Simulation summary

Q: What does r2SCAN on HSE06 geometries give for titanium incorporated on the hafnium sublattice (Ti_{Hf}) in o-hafnium dioxide (Pca2_1, no. 29) (charge +2, spin 1, about C1 symmetry, nucleus: O with 3 Hf at 2.02 to 2.22 Å, 2.66 Å from the atom with the most spin) (remark: a lower, rearranged state exists; the electron may be partly the host's own)?
A: The oxygen-17 quadrupole coupling constant (QCC) is 1.86 MHz and the Voronoi spin population of the atom is 0.079 electrons.

Q: What does r2SCAN on HSE06 geometries give for interstitial Ni in alpha-Al2O3 (R-3c) (charge -1, spin 1/2, about C1 symmetry, nucleus: O with 4 Al at 1.79 to 2.15 Å, 2.72 Å from the atom with the most spin) (remark: this charge is never the stable one)?
A: The oxygen-17 quadrupole coupling constant (QCC) is 1.52 MHz and the Voronoi spin population of the atom is 0.028 electrons.

Task: estimate the PBEsol on HSE06 geometries result for the fluorine–niobium complex (F_{i}–Nb_{Zr}) in monoclinic zirconium oxide (charge -2, spin 1, about C1 symmetry, nucleus: O with 2 Zr at 2.01 to 2.03 Å and 1 Nb at 2.10 Å, 2.1 Å from the atom with the most spin) (remark: the sign means little, as η is near 1).
Answer: oxygen-17 quadrupole coupling constant (QCC) 1.74 MHz

Q: What does r2SCAN on HSE06 geometries give for N on O's site next to Zn on In's site in bixbyite In2O3 (Ia-3) (charge +2, spin 1, on the In site with 6 O at a mean 2.19 Å, about C1 symmetry, nucleus: O with 1 N at 1.26 Å, 1.26 Å from the atom with the most spin)?
A: The oxygen-17 quadrupole coupling constant (QCC) is -7.48 MHz and the Voronoi spin population of the atom is 0.567 electrons.

Q: What does r2SCAN on HSE06 geometries give for the vacancy–titanium complex (V_{Ga}–Ti_{Ga}) in monoclinic gallia (charge +1, spin 1/2, on the Ga site with 4 O at a mean 1.84 Å and the Ga site with 4 O at a mean 1.84 Å, about C2 symmetry, nucleus: O with 4 Ga at 1.88 to 2.09 Å, 2.79 Å from the atom with the most spin, mean of 2 alike) (remark: the ground state is unsure; may be spin-contaminated)?
A: The oxygen-17 quadrupole coupling constant (QCC) is -2.19 MHz and the Voronoi spin population of the atom is 0.025 electrons.

Q: What does HSE06 hybrid DFT give for the hydrogen–fluorine complex (H_{i}–F_{O}) in zirconium orthosilicate (I4_1/amd, no. 141) (charge +1, spin 1/2, about C1 symmetry, nucleus: O with 1 Si at 1.61 Å and 2 Zr at 2.20 to 2.23 Å, 2.2 Å from the atom with the most spin) (remark: this charge is never the stable one; the sign means little, as η is near 1)?
A: The oxygen-17 quadrupole coupling constant (QCC) is 2.83 MHz and the asymmetry parameter of the electric-field-gradient (EFG) tensor is 0.91.

Task: estimate the r2SCAN on HSE06 geometries result for Ru on Zn's site in wurtzite ZnO (P63mc) (charge 0, spin 2, about Cs symmetry, nucleus: O with 3 Zn at 1.95 to 1.98 Å and 1 Ru at 2.08 Å, 2.08 Å from the atom with the most spin, mean of 2 alike).
Answer: oxygen-17 quadrupole coupling constant (QCC) 0.63 MHz and Voronoi spin population of the atom 0.190 electrons

Q: What does r2SCAN on HSE06 geometries give for osmium incorporated on the germanium sublattice (Os_{Ge}) in rutile germanium oxide (P4_2/mnm, no. 136) (charge +1, spin 3/2, about D2h symmetry, nucleus: O with 3 Ge at 1.88 to 1.91 Å, 3.45 Å from the atom with the most spin, mean of 4 alike) (remark: the ground state is unsure)?
A: The oxygen-17 quadrupole coupling constant (QCC) is 8.00 MHz and the Voronoi spin population of the atom is 0.012 electrons.

Q: What does r2SCAN on HSE06 geometries give for germanium incorporated on the yttrium sublattice (Ge_{Y}) in cubic yttrium(III) oxide (Ia-3, no. 206) (charge 0, spin 1/2, on the Y site with 6 O at a mean 2.28 Å, about C3 symmetry, nucleus: O with 1 Ge at 1.89 Å and 3 Y at 2.35 to 2.46 Å, 1.89 Å from the atom with the most spin, mean of 3 alike) (remark: this charge is never the stable one)?
A: The oxygen-17 quadrupole coupling constant (QCC) is -4.89 MHz and the Voronoi spin population of the atom is 0.084 electrons.

Task: estimate the r2SCAN on HSE06 geometries result for the lithium–boron complex (Li_{Mg}–B_{Mg}) in magnesia (charge -1, spin 1/2, about Cs symmetry, nucleus: O with 6 Mg at 2.04 to 2.12 Å, 4.16 Å from the atom with the most spin, mean of 2 alike).
Answer: oxygen-17 quadrupole coupling constant (QCC) -0.23 MHz and Voronoi spin population of the atom 0.003 electrons

Task: estimate the r2SCAN on HSE06 geometries result for Hf on Si's site next to interstitial Li in alpha-quartz SiO2 (P3221) (charge 0, spin 1/2, about C2 symmetry, nucleus: O with 1 Si at 1.60 Å and 1 Hf at 1.94 Å, 1.94 Å from the atom with the most spin, mean of 2 alike) (remark: this charge is never the stable one).
Answer: oxygen-17 quadrupole coupling constant (QCC) -2.46 MHz and Voronoi spin population of the atom 0.041 electrons

Task: estimate the HSE06 hybrid DFT result for the vacancy–strontium complex (V_{O}–Sr_{Hf}) in ordered Hf0.5Zr0.5O2 (Pc, no. 7) (polar orthorhombic phase, Hf and Zr in alternate (001) planes, charge +1, spin 1/2, on the O site with 2 Hf and 1 Zr at a mean 2.11 Å, about C1 symmetry, nucleus: O with 1 Hf at 2.11 Å, 2 Zr at 2.17 to 2.18 Å and 1 Sr at 2.72 Å, 2.67 Å from the atom with the most spin) (remark: this charge is never the stable one; the sign means little, as η is near 1).
Answer: oxygen-17 quadrupole coupling constant (QCC) -1.64 MHz and asymmetry parameter of the electric-field-gradient (EFG) tensor 0.92